Calculated properties

At the r²SCAN level, Sc4Mg3Zn [P4/mmm, No. 123] shows a mean Bader charge (Sc) of 1.04 e, a mean Bader charge (Mg) of -0.72 e and a mean Bader charge (Zn) of -2.03 e. At the r²SCAN level, PtVS2 [P63/mmc, No. 194] shows a mean Bader charge (Pt) of 0.13 e, a mean Bader charge (V) of 1.38 e and a mean Bader charge (S) of -0.75 e. According to r2SCAN+rVV10, C24H16Cl2Cu2N2O2 [P-1] has a mean Bader charge (N) of -1.28 e, a mean Bader charge (H) of 0.07 e, a mean Bader charge (Cu) of 0.66 e, a mean Bader charge (C) of 0.16 e, a mean Bader charge (O) of -1.15 e and a mean Bader charge (Cl) of -0.65 e. According to r²SCAN, AcCrPoO6 [P-31c, No. 163] has a mean Bader charge (Cr) of 1.94 e, a mean Bader charge (Ac) of 2.42 e, a mean Bader charge (Po) of 2.86 e and a mean Bader charge (O) of -1.20 e. At the r²SCAN level, ZrFe3Zn9 [C2/m, No. 12] shows a mean Bader charge (Zr) of 1.53 e, a mean Bader charge (Fe) of -0.06 e and a mean Bader charge (Zn) of -0.15 e. According to r2SCAN+rVV10, Ba3Sn2P4 [C2/c, No. 15] has a mean Bader charge (Ba) of 1.39 e, a mean Bader charge (Sn) of 0.59 e and a mean Bader charge (P) of -1.34 e. At the r²SCAN level, Au2Zn4Ga [C2/m] shows a mean Bader charge (Au) of -0.93 e, a mean Bader charge (Zn) of 0.39 e and a mean Bader charge (Ga) of 0.30 e. According to r2SCAN+U, Mg2MnIrO6 [R3] has a mean Bader charge (Mg) of 1.76 e, a mean Bader charge (Mn) of 1.90 e, a mean Bader charge (Ir) of 1.91 e and a mean Bader charge (O) of -1.22 e. According to r²SCAN, Na2CdCl4 [Pbam, No. 55] has a mean Bader charge (Na) of 0.89 e, a mean Bader charge (Cd) of 1.23 e and a mean Bader charge (Cl) of -0.75 e. According to r²SCAN, CeCdTl [P63/mmc, No. 194] has a mean Bader charge (Ce) of 1.28 e, a mean Bader charge (Cd) of -0.34 e and a mean Bader charge (Tl) of -0.94 e. At the r²SCAN level, Sr3CuIn3 [C2/m, No. 12] shows a mean Bader charge (Sr) of 1.30 e, a mean Bader charge (Cu) of -0.77 e and a mean Bader charge (In) of -1.05 e. At the r2SCAN+U level, Tl2SrMnF6 [Pmmn, No. 59] shows a mean Bader charge (Tl) of 0.85 e, a mean Bader charge (Sr) of 1.70 e, a mean Bader charge (Mn) of 1.65 e and a mean Bader charge (F) of -0.84 e. At the r2SCAN+U level, UPuO4 [R-3m] shows a mean Bader charge (U) of 2.84 e, a mean Bader charge (Pu) of 2.21 e and a mean Bader charge (O) of -1.26 e. At the r2SCAN+rVV10 level, C11H17FN8O3 [P-1] shows a mean Bader charge (C) of 0.96 e, a mean Bader charge (H) of 0.27 e, a mean Bader charge (O) of -1.27 e, a mean Bader charge (N) of -1.33 e and a mean Bader charge (F) of -0.69 e. According to r²SCAN, MnTiN2 [I41/amd] has a mean Bader charge (Mn) of 1.43 e, a mean Bader charge (Ti) of 1.97 e and a mean Bader charge (N) of -1.70 e. At the r²SCAN level, VNi14Zn [P4/mmm, No. 123] shows a mean Bader charge (V) of 1.13 e, a mean Bader charge (Ni) of -0.11 e and a mean Bader charge (Zn) of 0.36 e. According to r²SCAN, YAgS2 [P2/m] has a mean Bader charge (Ag) of 0.43 e, a mean Bader charge (Y) of 2.03 e and a mean Bader charge (S) of -1.23 e. At the r²SCAN level, LaFeGa3 [Pm-3m, No. 221] shows a mean Bader charge (La) of 1.36 e, a mean Bader charge (Fe) of -0.38 e and a mean Bader charge (Ga) of -0.32 e. At the r²SCAN level, Au2GaSn [Pmmn] shows a mean Bader charge (Au) of -0.68 e, a mean Bader charge (Ga) of 0.67 e and a mean Bader charge (Sn) of 0.69 e. At the r²SCAN level, TiRhPdIn [F-43m, No. 216] shows a mean Bader charge (Ti) of 1.51 e, a mean Bader charge (Rh) of -1.09 e, a mean Bader charge (Pd) of -0.87 e and a mean Bader charge (In) of 0.46 e. According to r²SCAN, LaYInGa [P4mm, No. 99] has a mean Bader charge (La) of 1.16 e, a mean Bader charge (Y) of 1.46 e, a mean Bader charge (In) of -1.23 e and a mean Bader charge (Ga) of -1.39 e. According to r²SCAN, Ca3Pd4Al4 [Immm] has a mean Bader charge (Ca) of 1.37 e, a mean Bader charge (Pd) of -2.25 e and a mean Bader charge (Al) of 1.22 e. At the r²SCAN level, LaCoRhGa2 [P21/m, No. 11] shows a mean Bader charge (La) of 1.53 e, a mean Bader charge (Co) of -0.52 e, a mean Bader charge (Rh) of -0.84 e and a mean Bader charge (Ga) of -0.08 e. At the r²SCAN level, Ba2SrIn2 [C2/m, No. 12] shows a mean Bader charge (Ba) of 0.99 e, a mean Bader charge (Sr) of 1.21 e and a mean Bader charge (In) of -1.59 e.